Q: What does r2SCAN+rVV10 give for a surface Hf atom (bonded to 7 O, and to Cl of the adsorbate; 2.0 Å below the adsorbate-free surface's top heavy atom) beside intact adsorbed Si2Cl6 on surface-hydroxylated m-HfO$_2$(-111) (2.3 OH_t and 2.3 OH_br per nm²) (0.76 nm⁻² coverage) (remark: partly dissociated, with a bond stretched by over 18%; at best metastable, as a reacted form is lower)?
A: The minimum bond distance r$_{min}$(Hf–O) is 2.00 Å, the largest bonded Hf–O distance is 2.33 Å and the bond length between surface Hf and adsorbate Cl is 2.61 Å.